Computed values

1. orthorhombic Ru4Ni (Immm, no. 71), (001) facet, 13.1 Å film: DFT-PBEsol surface energy 3.08 J/m2
2. orthorhombic Ba2GaAsP (Pmmn, no. 59), (100) facet, 8.6 Å film: DFT-HSE06 (remark: doubtful: it includes the strain energy of another functional's geometry) surface energy 0.27 J/m2
3. orthorhombic URuB4 (Cmmm, no. 65), (010) facet, 9.3 Å film: HISS (remark: doubtful: it includes the strain energy of another functional's geometry) surface energy 3.06 J/m2
4. TiVSn (I4/mmm), (001) surface, 7.1 Å film: PET-MAD-S 1.6 (machine-learned potential) surface energy 1.16 J/m2